{"formula": "reconstructed hydroxylated hexagonal La2O3(0001) (OH-terminated) with 2.5 OH/nm² replaced by Cl", "case": "1.20 nm² slab cell", "xc": "HSE06//r2SCAN+rVV10", "remark": "a rebuilt layer, which a real surface needn't reach", "shift of the vacuum level from the unmodified surface, relative to the potential deep in the slab [eV]": 0.98}